Calculated properties

compound, symmetry, method, computed electronic band gap [eV]
AuO, "P21/c, no. 14", HSE06, 0.96